| Crystal | System | Functional | C$_Q$(⁴³Ca) [MHz] | Local spin population from Voronoi analysis [electrons] |
|---|---|---|---|---|
| wurtzite AlN | complex of magnesium replacing aluminum and calcium replacing aluminum, charge -1, spin 1/2, about Cs symmetry, nucleus: Ca with 5 N at 2.18 to 2.89 Å, part of the defect, 2.19 Å from the atom with the most spin | DD-PBE0 on HSE06 geometries | -3.13 | 0.049 |